Compound  Space group  Theory  Formation enthalpy [eV atom⁻¹]  experiment
Pd2Th3O8  I4/mmm, #139  r2SCAN  -3.00  -
Li5Te2Cl  P3m1, #156  HSEsol  -1.33  -
SnO  Pca21  optB86b-vdW  -1.39  SnO (romarchite, P4/nmm): formation enthalpy -280.71 kJ/mol
antiperovskite Ba3SnO  Pm-3m, #221  r2SCAN+rVV10  -1.67  -
ordered Hg2Br0.75Cl0.25  Cm, #8  r2SCAN+D3  -0.36  -
AcCmTl2Po4  I-4m2, #119  r2SCAN  -0.99  -
NaNbSe2  P6_3/mmc, #194  r2SCAN+rVV10  -1.20  -
Zn2Pt3O8  R-3m, #166  PBE  -0.70  -